Relaxed structures from a DFT study of interstitial H near the interface of SiO2 on relaxed Si0.25Ge0.75(001)

They can include metastable forms and reference structures, such as a clean host or a free molecule. Learned potentials proposed many of the starting structures, and made any amorphous part.

A periodic cell (Ge140H9O144Si132, charge -1), relaxed in HSE06:
425
Lattice="11.2212 11.2212 0 -11.2212 11.2212 0 0.0683 0.5976 30.4881" pbc="T T T"
H 2.766 19.634 0.02
O -0.707 5.568 0.058
O -0.398 16.533 0.126
O -0.054 0.255 0.303
Ge 1.653 7.359 0.446
O -0.09 11.496 0.358
O -5.819 9.271 0.459
O 5.365 9.275 0.465
O -7.629 11.076 0.494
O 3.589 11.105 0.46
Ge -4.548 12.368 0.496
Ge 6.699 12.365 0.503
Ge 1.749 18.608 0.515
Si 10.067 10.305 0.649
Si -4.53 6.349 0.737
Si -6.42 16.022 0.743
Si 4.8 16.015 0.733
Si -4.543 17.59 0.749
Si 0.972 1.426 0.788
Si -1.134 10.324 0.822
Si 0.956 12.674 0.803
Si -1.585 4.477 0.884
Si -1.539 15.666 0.866
Si -5.334 8.34 1.72
Si 5.878 8.358 1.725
Si -8.469 11.567 1.84
Si 2.757 11.585 1.815
Ge 2.896 5.785 1.87
Ge 0.11 8.599 1.947
Ge -5.541 14.13 1.935
Ge 5.682 14.124 1.921
Ge 2.929 17 1.907
Ge 0.101 19.851 1.878
Ge -2.879 11.372 2.021
Ge 8.392 11.352 1.972
Ge -0.162 3.002 2.076
Ge -0.186 14.197 2.131
Ge -2.896 5.728 2.33
Ge -2.854 16.967 2.279
Ge 1.454 4.368 3.321
Ge -6.918 7.243 3.298
Ge 4.281 7.256 3.273
Ge -4.164 9.788 3.321
Ge 7.077 9.808 3.3
Ge -9.669 9.991 3.295
Ge 1.587 9.994 3.3
Ge -7.054 12.814 3.329
Ge 4.168 12.819 3.324
Ge 1.453 15.587 3.328
Ge -1.356 7.253 3.424
Ge -1.336 18.503 3.387
Ge -1.523 12.768 3.53
Ge 9.703 12.791 3.482
Ge -4.164 15.407 3.549
Ge 7.016 15.389 3.582
Ge 0.042 0.129 4.726
Si -8.319 8.609 4.738
Si 2.913 8.605 4.75
Ge -5.631 11.289 4.678
Ge 0.044 11.321 4.743
Ge 5.601 11.293 4.664
Si 2.832 2.993 4.762
Ge 5.589 5.736 4.752
Ge 0.035 5.757 4.769
Si -2.739 8.591 4.834
Si 8.49 8.595 4.812
Si 2.828 14.211 4.765
Ge 0.032 16.995 4.754
Ge 5.585 16.958 4.791
Si -2.777 2.912 4.973
Si -2.782 14.143 4.984
Ge 1.436 1.578 6.129
Si 4.192 4.361 6.149
Ge 1.473 7.203 6.119
Si -6.994 9.959 6.142
Si 4.241 9.963 6.139
Ge 1.439 12.791 6.13
Ge -4.151 18.375 6.127
Ge 1.474 18.425 6.115
Si -1.359 4.357 6.191
Ge -4.15 7.147 6.154
Si -1.357 9.959 6.17
Si 9.865 9.974 6.151
Ge -4.229 12.694 6.183
Ge 6.998 12.691 6.18
Si -1.355 15.589 6.184
Si 4.182 15.576 6.165
Ge -5.589 8.585 7.534
Ge 5.641 8.583 7.527
Ge -8.37 11.365 7.542
Ge 2.857 11.361 7.542
Ge -5.632 14.176 7.544
Ge 5.594 14.173 7.545
Ge 0.029 19.808 7.549
Ge 0.035 2.971 7.567
Ge -2.75 5.743 7.581
Ge 2.836 5.76 7.554
Ge 0.03 8.575 7.563
Ge -2.75 11.333 7.571
Ge 8.473 11.331 7.571
Ge 0.033 14.193 7.559
Ge -2.756 16.97 7.567
Ge 2.827 16.982 7.559
Ge 1.45 4.35 8.996
Ge -1.387 7.183 9.009
Ge 4.229 7.192 8.966
Ge -4.162 9.942 8.989
Ge 7.063 9.94 8.988
Ge -9.764 9.96 8.994
Ge 1.46 9.958 8.994
Ge -7.018 12.798 9.006
Ge -1.38 12.791 8.983
Ge 4.206 12.796 9.006
Ge 9.841 12.789 8.987
Ge -4.166 15.542 8.976
Ge 7.055 15.539 8.983
Ge 1.445 15.569 8.996
Ge -1.39 18.412 8.995
Ge 4.223 18.412 8.971
Ge 0.007 5.732 10.401
Si -2.787 8.58 10.396
Si 2.862 8.575 10.39
Ge -5.574 11.376 10.394
Ge 0.03 11.371 10.404
Ge 5.649 11.373 10.392
Si -8.375 14.21 10.405
Si -2.749 14.18 10.381
Si 2.847 14.21 10.403
Si 8.473 14.18 10.388
Ge -5.605 16.97 10.368
Ge 0 16.956 10.393
Ge 5.615 16.971 10.371
Si -2.785 19.8 10.395
Si 2.859 19.798 10.393
Ge 0.03 22.591 10.408
Si -6.977 9.962 11.744
Si -1.41 9.96 11.732
Si 4.244 9.96 11.741
Si -1.41 21.179 11.734
Si -1.395 4.326 11.773
Ge 1.459 7.149 11.758
Ge -4.193 7.178 11.771
Ge -9.762 12.828 11.799
Ge -4.135 12.815 11.79
Ge 1.459 12.827 11.795
Ge 7.085 12.812 11.791
Si -1.396 15.544 11.766
Si -7.002 15.589 11.763
Si 4.217 15.589 11.762
Ge -4.192 18.395 11.768
Ge 1.454 18.369 11.757
Ge -2.793 5.723 13.144
Ge -0.033 8.545 13.084
Ge -8.306 11.383 13.144
Ge 2.915 11.383 13.14
Ge -2.794 16.934 13.138
Ge -0.038 19.763 13.088
Ge 0.018 3.008 13.222
Ge 2.835 5.714 13.209
Ge -5.635 8.579 13.19
Ge 5.584 8.573 13.183
Ge -2.729 11.362 13.185
Ge 8.492 11.359 13.184
Ge 0.02 14.23 13.218
Ge -5.559 14.279 13.162
Ge 5.66 14.278 13.16
Ge 2.834 16.935 13.209
Ge 1.402 9.959 14.412
Ge 1.4 21.18 14.413
Ge -1.381 7.094 14.548
Ge -1.386 18.3 14.544
Ge 4.135 7.201 14.639
Ge -4.13 9.92 14.581
Ge 7.087 9.913 14.571
Ge -6.878 12.828 14.573
Ge -1.376 12.822 14.638
Ge 4.339 12.828 14.57
Ge 9.841 12.821 14.64
Ge 4.134 18.425 14.639
Ge 1.45 4.345 14.726
Ge 1.452 15.562 14.726
Ge -4.216 15.684 14.689
Ge 7.001 15.686 14.683
Si -2.705 8.528 15.935
Si 2.658 8.609 15.927
Ge 0.104 11.349 15.942
Si -2.721 19.73 15.92
Si 2.658 19.831 15.93
Ge 0.097 22.568 15.943
Ge -5.459 11.374 15.998
Ge 5.758 11.368 15.983
Si -8.323 14.104 16.035
Si 2.897 14.1 16.04
Si -2.783 14.247 15.997
Si 8.429 14.249 15.992
Ge 0.014 5.821 16.135
Ge 5.57 5.938 16.147
Ge 0.018 17.037 16.134
Ge 5.567 17.158 16.145
Ge -7.451 10.39 17.035
Ge 3.778 10.383 17.035
Si -0.903 9.525 17.104
Si -9.17 12.106 17.115
Si 2.058 12.095 17.122
Si -0.914 20.72 17.067
Si 0.825 7.84 17.259
Si -4.006 12.789 17.346
Si 7.205 12.78 17.327
Si 0.823 19.058 17.257
Si -4.147 7.391 17.435
Si -6.953 15.534 17.378
Si 4.262 15.537 17.383
Ge -1.309 4.21 17.498
Si 7.071 7.386 17.454
Ge -1.296 15.426 17.501
H -0.286 3.168 17.974
H -0.271 14.386 17.976
O 8.421 12.126 18.247
O -2.806 12.152 18.3
O -3.455 6.278 18.385
O -3.46 17.47 18.376
O 3.299 5.091 18.494
O 6.531 8.525 18.518
O -4.702 8.554 18.467
H -7.254 10.037 18.507
H 3.988 10.029 18.505
Si -5.674 13.913 18.54
Si 5.546 13.912 18.534
O 3.286 16.31 18.499
O -1.319 9.977 18.636
O -1.374 21.126 18.595
O -9.366 12.089 18.77
O 1.864 12.053 18.779
O 1.02 7.721 18.906
O 0.997 18.962 18.909
O -6.86 12.854 18.957
O 4.351 12.875 18.977
Si -2.323 5.509 19.24
Si -2.321 16.721 19.24
Si 9.018 11.079 19.327
Si -2.199 11.111 19.379
O 0.917 5.252 19.689
Si -8.287 12.84 19.716
Si 2.915 12.85 19.719
O 0.91 16.509 19.717
Si 2.41 4.662 19.78
O -1.262 6.614 19.792
O 2.243 14.297 19.843
Si 2.385 15.879 19.777
O -1.28 17.842 19.791
O 2.313 3.082 19.895
O -5.02 14.429 19.926
O 6.234 14.436 19.899
Si 0.336 6.733 19.992
Si -4.541 9.171 19.958
Si 6.69 9.179 19.995
O -3.492 10.392 20.041
O 7.718 10.418 20.029
Si 0.315 17.987 20.009
O 10.042 11.806 20.36
O -3.057 4.838 20.525
O -5.989 9.697 20.485
O 5.238 9.708 20.51
O -1.233 11.875 20.455
O -3.056 16.04 20.519
O -4.049 8.025 21.007
Si -4.502 15.494 21.004
Si 6.714 15.504 20.991
O 7.208 8.086 21.086
O -5.606 16.668 21.099
O 5.603 16.674 21.058
O 3.025 5.192 21.159
O -8.026 12.214 21.161
O 3.18 12.27 21.184
O 3.024 16.343 21.17
O 3.99 18.744 21.273
O 4.039 7.551 21.371
O 0.672 7.221 21.489
O 0.621 18.498 21.505
Si -6.779 9.004 21.728
Si 4.242 17.215 21.724
Si 4.261 6.005 21.764
Si 4.469 9.05 21.784
Si -0.646 11.525 21.938
Si 10.576 11.522 21.872
O -10.262 11.439 22.144
O -8.075 9.836 22.181
O 3.163 9.886 22.211
O -1.19 10.029 22.168
O 0.963 11.482 22.191
O -1.256 21.302 22.231
Si -8.657 11.345 22.355
Si 2.573 11.392 22.384
O -4.358 14.714 22.395
O 6.815 14.724 22.38
Si -4.264 8.011 22.615
Si 6.98 8.082 22.695
O 9.946 12.662 22.806
O -5.66 8.808 22.91
O 5.592 8.907 22.967
O -1.283 12.539 23.013
Si 0.542 7.018 23.085
Si 0.477 18.282 23.104
O -4.315 6.502 23.174
O -4.359 17.782 23.216
O 4.216 17.082 23.332
O -0.166 5.625 23.444
O 4.202 5.803 23.366
O -3.045 8.689 23.375
O -0.295 16.896 23.392
O 8.195 8.707 23.505
Si -1.551 9.22 23.503
Si -1.552 20.54 23.617
O -0.399 8.142 23.734
O 1.975 7.082 23.802
O -8.109 11.875 23.777
O 3.12 11.923 23.81
O 1.925 18.252 23.8
O -0.391 19.444 23.795
Si -4.64 14.287 23.921
Si 6.612 14.284 23.913
O -1.598 3.682 24.03
Si 9.364 13.335 24.148
O -5.961 13.381 24.058
O 5.219 13.502 24.113
O 7.754 13.2 24.272
O -1.25 14.745 24.335
O -3.431 13.333 24.388
Si -1.825 13.26 24.352
Si 3.198 6.33 24.526
Si 3.185 17.54 24.499
Si -1.131 5.082 24.614
Si -4.025 5.968 24.681
Si -1.095 16.299 24.658
Si -4.096 17.167 24.695
O -1.595 10.161 24.778
O -4.726 15.67 24.78
O 6.674 15.655 24.799
O -2.424 6.013 24.892
O 9.616 10.311 24.852
Si -7.135 12.6 24.851
Si 4.103 12.637 24.89
O -2.507 17.038 24.878
O 2.764 16.227 25.325
O 2.732 5.073 25.411
O 3.931 7.412 25.464
O 10.082 12.767 25.459
O 3.902 18.596 25.479
O -8.011 13.723 25.589
O -4.728 7.001 25.717
O -1.352 12.512 25.709
O 3.194 13.671 25.722
O 6.5 6.992 25.769
O -0.332 4.941 26
Si -0.991 10.967 25.998
Si 10.306 11.244 25.976
O -6.531 11.588 25.972
O 4.778 11.6 25.95
O -0.255 16.475 26.012
O 0.687 22.129 25.967
O 0.619 10.797 26.099
Si 3.174 3.879 26.401
Si 3.202 15.122 26.408
Si -6.054 7.602 26.46
Si 5.168 7.612 26.484
O -6.009 9.169 26.86
O 5.189 9.178 26.899
O -6.63 15.434 27.099
O 4.638 15.466 27.055
Si -6.775 10.565 27.224
Si 4.512 10.62 27.227
O -8.359 10.342 27.378
O -1.63 10.35 27.352
O 2.901 10.529 27.377
O 9.741 11.034 27.434
Si -9.883 10.876 27.458
Si 1.408 11.086 27.491
H -1.975 20.025 27.531
O 2.121 3.701 27.579
Si -0.527 4.94 27.596
O 2.19 15.096 27.64
Si -0.499 16.434 27.601
O 4.962 6.726 27.821
O 1.235 12.659 27.781
O 5.015 17.957 27.818
O -2.022 16.882 27.941
O -2.014 5.488 27.957
O -9.918 12.422 27.964
O -0.306 3.442 28.192
O 0.54 5.996 28.235
O -0.277 14.908 28.158
Si -6.008 16.395 28.23
Si 5.217 16.402 28.231
O 0.537 17.5 28.237
O -4.44 15.999 28.316
Si 1.149 2.728 28.406
Si 1.139 14.146 28.386
O 6.767 15.961 28.364
O 0.511 21.088 28.395
Si -1.176 20.851 28.472
Si -0.9 9.747 28.665
O 0.646 10.258 28.656
O -6.231 11.146 28.66
O 5.045 11.182 28.665
O -0.83 8.142 28.759
Si -3.174 16.69 29.048
Si -3.168 5.388 29.079
Si 0.159 7.027 29.431
O -0.939 19.404 29.444
Si 0.192 18.316 29.613
O -3.679 6.801 29.743
H 7.412 13.524 29.73
O -6.698 16.186 29.674
O 4.494 16.199 29.661
O -3.758 18.056 29.733
O 9.398 10.431 29.797
H -3.782 13.534 29.751
O -1.708 10.316 29.935
O 1.52 14.049 29.946
O 1.58 2.816 29.958
O -2.552 15.734 30.22
O -2.58 4.443 30.277
Si -6.131 11.306 30.29
Si 5.112 11.326 30.301
H 2.731 8.974 30.399
